With PBEsol, we obtain for a (110)-oriented NiCo2Fe3 surface in P4/mmm, no. 123 (4.1 Å film) a vacuum work function of 4.66 eV. Calculations on a (010)-oriented NbTi2Hf2N5 surface in Imm2, no. 44 (6.6 Å film) with SevenNet-0 (machine-learned potential) yield a surface formation energy of 1.28 J m⁻². Calculations on a Pb atom occupying a Ga lattice site (PbGa) (site 2 of 3) in AlGa3O6 in Cm, no. 8 (1 in 9) with RPBE (remark: doubtful: it includes the strain energy of another functional's geometry) yield a ΔE_sub of 3.84 eV. Calculations on a (11-20)-oriented CuIr surface in P-6m2, no. 187 (8.0 Å film) with PBE yield a mean density of states in a window of roughly ±0.2 eV centred on EF of 1.055 states/eV per atom. Calculations on Sc3GaB5Al3N12 in P31m with PBEsol (remark: doubtful: the cell and its end members may not have kept one structure) yield an excess enthalpy over a mechanical mixture of P3m1 ScGa2AlN4 and P3m1 ScB2AlN4 of -5.720 meV per atom. With r2SCAN, we obtain for a neutral Mo vacancy in WMoO4 in P-6m2 (24-atom cell) (remark: doubtful) a total magnetic moment per cell of 0.125 μB and a highest spin moment of any atom of 0.020 μB. Calculations on the (311) surface of ThB6 (thorium hexaboride) in Pm-3m, no. 221 (4.9 Å film) with r2SCAN yield a surface formation energy of 2.27 J m⁻². Calculations on a (11-20)-oriented PbSnSTe surface in R3m, no. 160 (8.8 Å film) with HSEsol yield a calculated lowest direct band-gap energy E_dir of 1.549 eV. Calculations on a (110) film of TiAu (about 7 Å thick, with Pd for the outermost Au) with PBEsol yield a magnetization M of 0.30 Bohr magnetons per atom. Calculations on a Nb atom occupying a Mo lattice site (NbMo) in MoWC2 in Pmm2, no. 25 (12.5% Nb) with r2SCAN yield a mean density of states in a window of roughly ±0.4 eV centred on EF of 0.211 states/eV per atom. Calculations on a (100)-oriented SnNi3 surface in Pmmn, no. 59 (4.2 Å film) with r2SCAN (remark: doubtful: it includes the strain energy of another functional's geometry) yield a surface formation energy of 1.51 J m⁻². Calculations on a neutral Ga vacancy (VGa) (site 2 of 2) in AlGa2Sc3N6 in Cm, no. 8 (36-atom cell, from the pure elements) with r2SCAN yield a ΔEf of 6.67 eV. With r2SCAN, we obtain for the (100) surface of LaAuAl3 in I4mm (8.8 Å film) a vacuum work function of 4.08 eV. With PBEsol, we obtain for ReCrO4 in P-43m, no. 215 a compression modulus of 96 GPa. With PET-MAD-S 1.6 (machine-learned potential), we obtain for the (100) surface of ZrPtSi2 in Pmn21 (4.1 Å film) a surface formation energy of 1.41 J m⁻². Calculations on a 2D sheet of As2Se3 (arsenic triselenide) in P2_1/c, no. 14 (3 layers) with LDA yield a conduction band minimum below the vacuum level of 4.32 eV. Calculations on AlHg2Pd in Pm, no. 6 with MACE-MPA-0 (machine-learned potential) yield a highest zone-center phonon frequency of the computed cell of 271.5 1/cm. With r2SCAN, we obtain for a thin (10-10)-oriented layer of Nb2TaN3 (about 7 Å thick ({11-20} on the underlying hexagonal axes), with P for the outermost N) a mean density of states in a window of roughly ±0.2 eV centred on EF of 0.592 states/eV per atom. Calculations on a (11-20)-oriented AlIn4As5 surface in R3m, no. 160 (6.5 Å film) with RPBE (remark: doubtful: it includes the strain energy of another functional's geometry) yield a surface formation energy of 0.43 J m⁻². Calculations on the (11-20) surface of CdZnSe2 in P3m1 (8.3 Å film) with SevenNet-0+D3(BJ) (machine-learned potential) yield a surface formation energy of 0.43 J m⁻². With LDA, we obtain for B substituting for C (next to 3 Ti and 3 Zr) in ZrTi2C3 in P-3m1 (1 in 12) (remark: doubtful: it includes the strain energy of another functional's geometry) a ΔE_sub of 1.14 eV. With PBEsol, we obtain for NbTaN2 in Imm2, no. 44 an E_f of -1.38 eV atom⁻¹. With PBEsol, we obtain for the (10-10) surface of L11 NiCu in R-3m (4.3 Å film) a vacuum work function of 4.89 eV. With MACE-MPA-0 (machine-learned potential), we obtain for AuK2RbO in P4/mmm, no. 123 a θD from the mean sound velocity of 168.9 K. With EAM (force field), we obtain for Cu5Ni in C2/m, no. 12 a V/N of 11.7 A^3/atom. Calculations on a (110)-oriented L10 iron palladium surface (5.7 Å film) with PBE yield a surface formation energy of 1.77 J m⁻². With PBE+D3(BJ), we obtain for a 2D sheet of MoWTe4 in Pmn2_1, no. 31 (4 layers) (remark: doubtful) a vacuum work function of 4.37 eV. Calculations on TaNbAl6 in Cmmm with LDA yield a mean density of states in a window of roughly ±0.4 eV centred on EF of 0.166 states/eV per atom. Calculations on CuTi in P-6m2, no. 187 with PBE yield a mean density of states in a window of roughly ±0.4 eV centred on EF of 1.079 states/eV per atom. With SevenNet-l3i5 (machine-learned potential), we obtain for Ba2F2ICl in P4mm, no. 99 a V/N of 28.4 A^3/atom. Calculations on a (100)-oriented tetragonal strontium titanate surface in I4/mcm, no. 140 (5.6 Å film) with SevenNet-0+D3(BJ) (machine-learned potential) yield a surface formation energy of 1.12 J m⁻². Calculations on a (100)-oriented SnSi2 surface in Imma, no. 74 (8.1 Å film, hydrogen-capped) with PBEsol yield an IP of 4.49 eV.